Calculated properties

SScTe (Cmcm); r²SCAN; relative increase in electrical resistivity with temperature at room temperature: 0.36 % per K; electrical resistivity at 77 K: 5.7 μΩ cm; resistivity of a 8 nm nanowire along the most favorable of the three axes at room temperature: 16 μΩ cm; electronic mean free path λ at room temperature weighted by contribution to the current: 7.2 nm; Drude relaxation time at room temperature: 10 fs; electron thermal conductivity k_e at room temperature (WF law): 20 W/m·K
Al9Ni2Sr (P6/mmm); r²SCAN; relative increase in electrical resistivity with temperature at room temperature: 0.38 % per K; electrical resistivity at 77 K: 2.6 μΩ cm; resistivity of a 8 nm nanowire along the most favorable of the three axes at room temperature: 29 μΩ cm; electronic mean free path λ at room temperature weighted by contribution to the current: 10 nm; Drude relaxation time at room temperature: 14 fs; electron thermal conductivity k_e at room temperature (WF law): 36 W/m·K
La5PtSe4 (I4/mmm); r²SCAN; relative increase in electrical resistivity with temperature at room temperature: 0.34 % per K; electrical resistivity at 77 K: 14 μΩ cm; resistivity of a 8 nm nanowire along the most favorable of the three axes at room temperature: 79 μΩ cm; electronic mean free path λ at room temperature weighted by contribution to the current: 4.5 nm; Drude relaxation time at room temperature: 8.2 fs; electron thermal conductivity k_e at room temperature (WF law): 11 W/m·K
CsCl-type LaTl (Pm-3m); r²SCAN; relative increase in electrical resistivity with temperature at room temperature: 0.34 % per K; electrical resistivity at 77 K: 13 μΩ cm; resistivity of a 8 nm nanowire along the most favorable of the three axes at room temperature: 89 μΩ cm; electronic mean free path λ at room temperature weighted by contribution to the current: 6.2 nm; Drude relaxation time at room temperature: 7.0 fs; electron thermal conductivity k_e at room temperature (WF law): 13 W/m·K
Cu3AsSe4 (P-43m); r²SCAN; relative increase in electrical resistivity with temperature at room temperature: 0.35 % per K; electrical resistivity at 77 K: 8.9 μΩ cm; resistivity of a 8 nm nanowire along the most favorable of the three axes at room temperature: 85 μΩ cm; electronic mean free path λ at room temperature weighted by contribution to the current: 6.1 nm; Drude relaxation time at room temperature: 13 fs; electron thermal conductivity k_e at room temperature (WF law): 16 W/m·K
HoZn2 (Imma); r²SCAN; relative increase in electrical resistivity with temperature at room temperature: 0.35 % per K; electrical resistivity at 77 K: 6.1 μΩ cm; resistivity of a 8 nm nanowire along the most favorable of the three axes at room temperature: 34 μΩ cm; electronic mean free path λ at room temperature weighted by contribution to the current: 5.3 nm; Drude relaxation time at room temperature: 8.7 fs; electron thermal conductivity k_e at room temperature (WF law): 24 W/m·K
PtZn3 (I4/mmm); PBEsol with spin–orbit coupling; relative increase in electrical resistivity with temperature at room temperature: 0.35 % per K; electrical resistivity at 77 K: 2.2 μΩ cm; resistivity of a 8 nm nanowire along the most favorable of the three axes at room temperature: 22 μΩ cm; electronic mean free path λ at room temperature weighted by contribution to the current: 12 nm; Drude relaxation time at room temperature: 11 fs; electron thermal conductivity k_e at room temperature (WF law): 69 W/m·K
Pd6Sn2As (P-62m); r²SCAN; relative increase in electrical resistivity with temperature at room temperature: 0.34 % per K; electrical resistivity at 77 K: 3.3 μΩ cm; resistivity of a 8 nm nanowire along the most favorable of the three axes at room temperature: 45 μΩ cm; electronic mean free path λ at room temperature weighted by contribution to the current: 15 nm; Drude relaxation time at room temperature: 17 fs; electron thermal conductivity k_e at room temperature (WF law): 47 W/m·K
GePd5Ti (P4/mmm); r²SCAN; relative increase in electrical resistivity with temperature at room temperature: 0.36 % per K; electrical resistivity at 77 K: 3.6 μΩ cm; resistivity of a 8 nm nanowire along the most favorable of the three axes at room temperature: 61 μΩ cm; electronic mean free path λ at room temperature weighted by contribution to the current: 18 nm; Drude relaxation time at room temperature: 29 fs; electron thermal conductivity k_e at room temperature (WF law): 31 W/m·K
SnSrZn (P63/mmc); PBEsol with spin–orbit coupling; relative increase in electrical resistivity with temperature at room temperature: 0.34 % per K; electrical resistivity at 77 K: 15 μΩ cm; electronic mean free path λ at room temperature weighted by contribution to the current: 22 nm; Drude relaxation time at room temperature: 25 fs; electron thermal conductivity k_e at room temperature (WF law): 10 W/m·K; Drude plasma frequency: 1.6 eV
BaCuGeSi2Sr (Fmmm); r²SCAN; relative increase in electrical resistivity with temperature at room temperature: 0.37 % per K; electrical resistivity at 77 K: 9.5 μΩ cm; resistivity of a 8 nm nanowire along the most favorable of the three axes at room temperature: 110 μΩ cm; electronic mean free path λ at room temperature weighted by contribution to the current: 12 nm; Drude relaxation time at room temperature: 28 fs; electron thermal conductivity k_e at room temperature (WF law): 11 W/m·K
Nb4O6Sr (P4/mmm); r²SCAN; relative increase in electrical resistivity with temperature at room temperature: 0.42 % per K; electrical resistivity at 77 K: 3.5 μΩ cm; resistivity of a 8 nm nanowire along the most favorable of the three axes at room temperature: 40 μΩ cm; electronic mean free path λ at room temperature weighted by contribution to the current: 7.0 nm; Drude relaxation time at room temperature: 13 fs; electron thermal conductivity k_e at room temperature (WF law): 19 W/m·K